Simulation summary

compound & symmetry & functional & remark & energy of mixing from YNbO4 and ScNbO4 in the I41/a structure [meV/atom] \\
\hline
YScNb2O8 & I-4 & HSE06 & doubtful: it includes the strain energy of another functional's geometry & 13.30 \\